{"compound": "Mn2AlB2 MAB phase (100)", "system": "4.3 Å film", "method": "PBEsol", "vacuum work function [eV]": 4.6}
{"compound": "Ga3AlAs3Sb", "space_group": "P3m1", "system": "(11-20) surface, 6.2 Å film", "method": "PBE+D4", "remark": "doubtful: it includes the strain energy of another functional's geometry", "surface formation energy [J/m2]": 0.7}
{"compound": "WTaO4", "space_group": "P-421m, No. 113", "system": "neutral O-site vacancy (next to 2 Ta and 1 W), 24-atom cell, from the pure elements", "method": "PBE", "remark": "doubtful: the cell isn't fully relaxed", "E_f [eV]": 5.7}
{"compound": "Sn4Se7S", "space_group": "P1, No. 1", "method": "LDA", "electron effective mass [m_0]": 0.15}